Calculated properties

According to r2SCAN on r2SCAN+rVV10 geometries, a surface W atom (bonded to 10 W, and to O, C and Mo of the adsorbate; 0.1 Å above the adsorbate-free surface's top heavy atom) beside the adsorbed product of the step Mo(CO)6 → Mo(CO)5* + CO* on clean W(110) surface (adsorbate coverage of 0.88 per nm²) (remark: the product may have lower forms) has a Bader charge of W (ground state) of 0.28 e and a Bader charge of W (with the core hole, counting its charge) of -0.28 e.